Formula & Symmetry & Case & Functional & Remark & Result \\
\hline
Cd3Be2S5 & Imm2 & - & DFT-r2SCAN & - & ρ_calc 4.198 g/cm^3; avg. NN distance r_NN 2.253 Å; cell parameter a 3.784 Å; cell length b 19.13 Å; c 5.634 Å; S-site bond distance averaged over the first neighbor shell 2.159 Å \\
RuCo2Ni2Si10 & R3m, no. 160 & - & revTPSS & doubtful: it includes the strain energy of another functional's geometry & E_f -0.48 eV atom⁻¹ \\
Cu2B2S3Se & P1 & - & DFT-PBEsol & - & hole eff. mass (directional harmonic avg.) 0.463 mₑ; energy relative to the C2 ordering with 50% unlike pairs 3.382 meV/atom \\
PtNi3O6 & R3, no. 146 & - & r²SCAN+rVV10 & not the ground state & maximum local spin moment 1.566 Bohr magnetons \\
GeIBr2 & C2/m, no. 12 & - & GW (G0W0 from r²SCAN) & - & theoretical bandgap 4.70 eV \\
CsNa2Bi & Pmmn, no. 59 & - & DFT (LDA) & doubtful: it includes the strain energy of another functional's geometry & E_f -0.43 eV atom⁻¹ \\
LiAgBi2Se4 & P2/m, no. 10 & - & GW (G0W0 from r²SCAN) & - & theoretical E_g^dir 1.415 eV \\
N & Cmcm, no. 63 & under 1.5 GPa & rev-vdW-DF2 & - & hole eff. mass (directional harmonic avg.) 3.978 mₑ \\
CoPd5 & Cmmm, no. 65 & ++− spin pattern & r²SCAN-L & - & maximum local spin moment 2.164 Bohr magnetons \\
Na2SiN2 & C2/m, no. 12 & - & DFT-HSE06 & doubtful & theoretical E_g^dir 1.335 eV; hole eff. mass (directional harmonic avg.) 1.962 mₑ \\
In3As2Sb & Immm & +1% biaxial strain in the (001) plane & DFT-PBEsol & - & volume 24.5 Å3/atom \\
CdHg2S2Se & R3m, no. 160 & -2.25% isotropic strain within the (0001) plane & r²SCAN+D4 & - & elastic strain energy 7.873 meV/atom; mean in-plane stress σ_∥ (positive = tensile) -2.019 GPa \\
InGaAs2 & Cmmm & - & DFT-r2SCAN & - & average DOS within approximately ±0.2 eV of the Fermi level 0.486 states/eV per atom \\
C2H2N2S2 & Pbca, no. 61 & under 1.5 GPa & HISS & - & theoretical E_g^dir 4.147 eV \\
orthorhombic ZnSiN2 & Pna21, no. 33 & under +5.4% shear between [100] and [010] & mBJ & - & theoretical bandgap 4.37 eV \\
BaNiF6 & R-3m & +4.5% biaxial strain in the (0001) plane, other dimensions held & DFT-r2SCAN & doubtful & hole eff. mass (directional harmonic avg.) 5.705 mₑ \\